DFT results

Hf2Pt3 in I4/mmm, tetragonal
functional: r2SCAN
remark: without LO-TO splitting
top zone-centre optical mode: 174 cm-1